Computed values

a-GaZnO (Ga:Zn = 5:1), O atom (bonded to 2 Ga and 2 Zn; 3.02 Å from the defect) at an O vacancy (charge 0; the missing O was bonded to 2 Ga and 1 Zn; nearest metals Ga at 1.3 Å, Zn at 1.8 Å, Ga at 2.4 Å, Ga at 2.9 Å and Zn at 3.5 Å) by DFT (r2SCAN) (remark: such values missed their lab check; a learned potential made the glass) => ¹⁷O QCC (C_Q) 2.61 MHz, quadrupolar asymmetry 0.60
amorphous indium gallium zinc oxide with an atomic ratio of In:Ga:Zn = 1:4:1, O atom (bonded to 1 In and 3 Ga; 2.94 Å from the defect) at an O vacancy (charge 0; the missing O was bonded to 1 In and 2 Ga; nearest metals Ga at 1.8 Å, In at 1.8 Å, Ga at 2.6 Å, Ga at 3.3 Å and Ga at 3.3 Å) by LAK on r²SCAN geometries (remark: such values missed their lab check; a learned potential made the glass) => ¹⁷O QCC (C_Q) 3.43 MHz
amorphous Ga2O3, O atom (bonded to 3 Ga; 3.52 Å from the defect) at interstitial H (charge -1; as a hydroxyl; nearest metals Ga at 2.4 Å, Ga at 2.5 Å, Ga at 2.8 Å, Ga at 3.0 Å and Ga at 3.0 Å) by LAK on r²SCAN geometries (remark: such values missed their lab check; a learned potential made the glass; metals trap two of the electrons; includes a lasting rearrangement of the glass; the sign means little, as η is near 1) => ¹⁷O QCC (C_Q) 4.54 MHz
a-GaZnO (Ga:Zn = 2:1), O atom (bonded to 2 Ga and 1 Zn at 1.84 to 2.03 Å), quenched, defect-free, sample ID 8 by HSE06 on r²SCAN geometries (remark: such values missed their lab check; a learned potential made the glass) => ¹⁷O QCC (C_Q) 5.58 MHz
amorphous In-Ga oxide (In:Ga = 1:5), O atom (bonded to 3 Ga; 1.98 Å from the defect) at an O vacancy with two H 4.2 and 7.2 Å away (charge +2; as one H on metal and a hydroxyl; the missing O was bonded to 3 Ga; the metals nearest to the vacant site are Ga at 1.9 Å, Ga at 2.2 Å, Ga at 2.3 Å, Ga at 3.0 Å and Ga at 3.0 Å) by HSE06 on r²SCAN geometries (remark: such values missed their lab check; a learned potential made the glass) => ¹⁷O QCC (C_Q) 6.08 MHz
a-InGaO (In:Ga = 1:2), O atom (bonded to 1 In and 2 Ga at 1.85 to 2.22 Å), quenched, defect-free, sample ID 3 by DFT (r2SCAN) (remark: such values missed their lab check; a learned potential made the glass) => ¹⁷O QCC (C_Q) 4.47 MHz, quadrupolar asymmetry 0.41
a-InZnO (In:Zn = 5:1), O atom (bonded to 3 In and 1 Zn; 3.69 Å from the defect) at an O vacancy (charge 0; the missing O was bonded to 3 In; nearest metals In at 1.5 Å, In at 1.9 Å, In at 2.7 Å, In at 2.8 Å and Zn at 2.9 Å) by DFT (r2SCAN) (remark: such values missed their lab check; a learned potential made the glass; the sign means little, as η is near 1) => ¹⁷O QCC (C_Q) -2.14 MHz, quadrupolar asymmetry 1
underdense amorphous InGaZnO₄ of density 4.75 g/cm³, O atom (bonded to 4 Zn; 3.68 Å from the defect) at an O vacancy holding two H (charge 0; as two H on metals; the missing O was bonded to 1 In and 3 Zn; nearest metals Zn at 1.8 Å, In at 1.9 Å, Zn at 2.0 Å, Zn at 3.2 Å and Zn at 3.2 Å) by LAK on r²SCAN geometries (remark: such values missed their lab check; a learned potential made the glass; includes a lasting rearrangement of the glass) => ¹⁷O QCC (C_Q) -2.44 MHz